Simulation summary

additional O atom adsorbed on the Si-terminated (112) surface of tetragonal WSi<sub>2</sub> carrying 12.9 preadsorbed O per nm², slab area 1.24 × 10⁻¹⁴ cm² per cell; RPBE//rev-vdW-DF2 (remark: the same calculation in rev-vdW-DF2 missed its lab check on clean surfaces; the surface itself rearranges; the layer rearranges into a higher form than its reference, and a lower one may exist; may include a further rebuilding of the surface); energy of formation from H<sub>2</sub>O(g) and H<sub>2</sub>(g) -0.60 eV; adsorption energy penalty vs. the clean surface (positive = weaker binding) -0.05 eV
post-reactive complex in the gas-phase reaction of RhCl₃ with HBr to give RhBrCl₂ and HCl, S = 0; PBE0-D3(BJ)//ωB97X-D3(BJ) (remark: not checked against measurements; a ground state's spin is unsure); ΔH(298 K) relative to separated reactants -74.4 kJ/mol